Crystal	Symmetry	Case	Theory	Remark	Result
Cs₂Mo₃As₃	P6̄m2	Pb(As) (site 2 of 2), 1/12 substitution	AM05	-	electronic DOS in a window of about ±0.4 eV centered on the Fermi energy 0.554 states/eV per atom
Ti2Co3Ni	R-3m	Hf substituting for Ti, 1 in 8	rev-vdW-DF2	-	spin polarisation near the Fermi level -21.34 %; total spin magnetic moment of the cell 7.244 μ_B; maximum atom-resolved spin moment 0.794 μ_B
Cs₂MgCl₄	I4/mmm	-	TPSS	doubtful: it includes the strain energy of another functional's geometry	ΔE_f -2.03 eV/atom
YSc₄N₅	R3̄m	C(N) (site 1 of 3), 1/15 substitution	r²SCAN	doubtful: the moment doesn't fit the electron count, so bands are partly filled on this k-mesh	total spin magnetic moment of the cell 0.816 μ_B; maximum atom-resolved spin moment 0.240 μ_B